{"formula": "argyrodite Li6PO5Cl", "case": "neutral native Cl interstitial, 52-atom cell, μ_i = μ_i(pure element)", "xc": "HSE06", "remark": "doubtful: it includes the strain energy of another functional's geometry", "defect formation energy [eV]": 6.85}
{"formula": "(110)-oriented NbMnFeAl surface", "sg": "F-43m", "case": "d_slab = 4.2 Å", "xc": "r2SCAN+SOC", "net moment [μB per atom]": 0.83}
{"formula": "Sr3CaGe2O8", "sg": "Amm2", "xc": "WC", "remark": "doubtful: it includes the strain energy of another functional's geometry", "energy of formation [eV per atom]": -2.61}
{"formula": "(111)-oriented L12 zirconium trialuminide surface", "case": "d_slab = 9.4 Å", "xc": "TASK", "density of states within about 0.2 eV of the Fermi level [states/eV per atom]": 0.268}
{"formula": "SrPdSn3", "sg": "I4mm", "case": "Ba-on-Sr substitution, 1-in-5 replacement", "xc": "HSE06", "density of states within about 0.4 eV of the Fermi level [states/eV per atom]": 0.279}
{"formula": "CaNi3Sb2", "sg": "C2/m", "xc": "PET-OMat-S (machine-learned potential)", "lowest optical phonon at the zone centre (negative if imaginary) [cm⁻¹]": 46.51}
{"formula": "(010)-oriented TiCoNi4Al4 surface", "sg": "Cm", "case": "d_slab = 4.1 Å", "xc": "r²SCAN", "density of states within about 0.2 eV of the Fermi level [states/eV per atom]": 0.694}
{"formula": "(010)-oriented BaCF surface", "sg": "C2/m", "case": "d_slab = 6.5 Å", "xc": "PBEsol+D3", "remark": "doubtful: it includes the strain energy of another functional's geometry", "surface energy [J/m²]": 0.69}
{"formula": "CaMgP2Se6", "case": "neutral Mg-on-Se antisite defect in a sheet, calculated in a cell of 30 atoms", "xc": "AM05", "remark": "doubtful", "ionization potential [eV]": 5.57}
{"formula": "ScZrZn2", "sg": "Cmcm", "xc": "PBEsol", "density of states within about 0.2 eV of the Fermi level [states/eV per atom]": 0.862, "shear modulus (Hill average) [GPa]": 43.77, "Young's modulus (Hill average) [GPa]": 114.5, "Poisson's ratio (Hill average)": 0.308, "longitudinal speed of sound in a polycrystal [km/s]": 5.050, "transverse speed of sound in a polycrystal [km/s]": 2.657}
{"formula": "Ti5GeSi2", "sg": "Fmmm", "xc": "TM", "density of states within about 0.4 eV of the Fermi level [states/eV per atom]": 1.023}
{"formula": "Mg4IrNiIn2", "sg": "P-6m2", "case": "Cd-on-Mg substitution (next to 3 In, 3 Ir, 4 Mg and 1 Ni), 1-in-16 replacement", "xc": "HSE06", "remark": "doubtful: it includes the strain energy of another functional's geometry", "substitution energy [eV]": 0.24}
{"formula": "Hf2ZrS3Se3", "sg": "P31m", "case": "2D sheet, thickness 1 layer", "xc": "mTASK", "mean electron mass [electron masses]": 0.45}
{"formula": "Sc6As5Te", "sg": "C2/m", "case": "W substituting for Sc (site 2 of 2), 1 in 18", "xc": "r²SCAN", "substitution energy [eV]": 4.97}
{"formula": "(001)-oriented FeCo5Ga6 surface", "sg": "Immm", "case": "d_slab = 18.1 Å", "xc": "r²SCAN", "work function [eV]": 4.91}
{"formula": "(11-20)-oriented K2MgCoH6 surface", "sg": "P-3m1", "case": "d_slab = 11.5 Å", "xc": "LDA", "density of states within about 0.2 eV of the Fermi level [states/eV per atom]": 0.309}
{"formula": "Ti2Mn2Ir2AlGe", "sg": "P-4m2", "case": "neutral Ir-on-Ge antisite, 32-atom cell", "xc": "PBEsol", "density of states within about 0.4 eV of the Fermi level [states/eV per atom]": 0.690, "spin polarisation near the Fermi level [%]": -0.34, "net spin moment of the cell [μB]": 1.505, "largest spin moment on one atom [μB]": 0.543}
{"formula": "U4N4I3Cl", "sg": "I4mm", "xc": "PBEsol", "remark": "doubtful: the cell and its end members may not have kept one structure", "energy of mixing from UNCl and UNI in the P4/nmm structure [meV/atom]": 6.232}
{"formula": "(10-10)-oriented Sc3Pd2Cu surface", "sg": "P-3m1", "case": "d_slab = 8.0 Å", "xc": "r2SCAN+SOC", "remark": "doubtful: it includes the strain energy of another functional's geometry", "surface energy [J/m²]": 1.46}
{"formula": "MgRh4Zn2In", "sg": "P4/mmm", "case": "neutral In-on-Zn antisite defect (site 2 of 2), 32-atom cell, μ_i = μ_i(pure element)", "xc": "r2SCAN+D3(BJ)-ATM", "defect formation energy [eV]": -0.38}
{"formula": "(11-20)-oriented Pd3Ge4 surface", "sg": "R-3m", "case": "d_slab = 3.9 Å", "xc": "HSE06", "work function [eV]": 4.85}
{"formula": "Ti2SnN", "sg": "P63/mmc", "xc": "HSE06", "density of states within about 0.2 eV of the Fermi level [states/eV per atom]": 0.537}
{"formula": "ScF3", "sg": "Pm-3m", "xc": "DD-r2SCANH", "theoretical band gap [eV]": 12.63}
{"formula": "(110)-oriented La4Sc surface", "sg": "I4/mmm", "case": "d_slab = 10.2 Å", "xc": "r²SCAN", "mean distance to the nearest neighbour [Å]": 3.374, "distance between the film's outermost nuclei [Å]": 8.060, "shortest distance between two atoms [Å]": 3.106}